Calculated properties

HSE06@PBE run on B₂NAs (No. 5), sheet, 2-layer-thick film finished: calculated smallest direct gap = 2.454 eV
r2SCAN+rVV10 run on gallium diiodide (GaI₂) (No. 5), (100) facet, t_film = 20.6 Å finished: surface energy = 0.1 J/m2
PBEsol run on SnGe₂C₃Si₂ (No. 1) finished: energy of formation = 0.4 eV/atom
PBEsol run on SnGeSi₄ (No. 119) finished: energy of formation = 0.1 eV/atom
MACE-MPA-0 (machine-learned potential) run on Al₄Ni₂PtIr (No. 107) finished: energy of formation = -0.8 eV/atom
PET-OMat-S (machine-learned potential) run on Ga₄Pd₄Y₃ (No. 12), neutral Ga antisite on the Pd site (9-fold site), supercell size: 33 atoms, reference: pure elements finished: defect formation energy = 0.5 eV
HSE06 run on CuY₂Se (No. 11), neutral native Y interstitial, supercell size: 32 atoms, reference: pure elements (remark: doubtful: it includes the strain energy of another functional's geometry) finished: defect formation energy = 3.9 eV
LDA run on PdPtCo₃(112̄0) surface (No. 160), t_film = 6.6 Å finished: net moment = 1.2 μB/atom